When rhombohedral Y<sub>6</sub>BiO<sub>12</sub> (space group R-3) is calculated with DFT-PBEsol (remark: without LO-TO splitting), the highest Γ-point phonon frequency is 613 cm^-1.
When orthorhombic Ca<sub>2</sub>NiAuIn<sub>4</sub> (space group Amm2) is calculated with PBEsol+DMFT, the largest long-lived d-shell local moment in the paramagnetic state is 0.039 Bohr magnetons, the max. instantaneous d moment is 0.946 Bohr magnetons and the QP mass enhancement is 1.067.
When YScAl2N4 (space group C2/m) is calculated with DFT-PBEsol (remark: without LO-TO splitting), the highest Γ-point phonon frequency is 666 cm^-1.
When tetragonal V<sub>5</sub>Co (space group P4/mmm) is calculated with PET-OMat-S (machine-learned potential), the average volume per atom is 12.9 Å³ per atom.